Calculated properties

Crystal; Symmetry; Method; Remark; E_form [eV/atom]
ordered Zr0.5Ti1.5B; Cm; SevenNet-l3i5 (machine-learned potential); -; -0.5
InGa2As2Sb; Cm; r2SCAN; -; -0.3
AlAuY; Pnma; PBEsol; -; -0.9
AlIrMnNb; F-43m; HSE06; doubtful: it includes the strain energy of another functional's geometry; -0.4